Calculated properties

## Sr4Se3S in Pm-3m
SevenNet-l3i5+D3(BJ) (machine-learned potential) results
mean atomic volume: 29 Å³/atom

## Ta8CoNi3 intermetallic in P422
EAM (force field) results
aggregate shear-wave velocity VS: 1.827 km/s
elastic Debye temperature θD: 245.6 K